[MoO2(C6H5O3)(OH)(H2O)](aq), distorted octahedral, singlet, ligand bound by 1 carbonyl O and 1 phenolic O; ligand, in any protonation state: maltolate by B3LYP-D4/C-PCM with no outer waters → bond length from Mo to the ligand's phenolic O 2.014 Å, bond length from Mo to the ligand's carbonyl O 2.235 Å, bond length from Mo to oxo 1.709 Å, bond length from Mo to hydroxide 1.909 Å, bond length from Mo to water 2.453 Å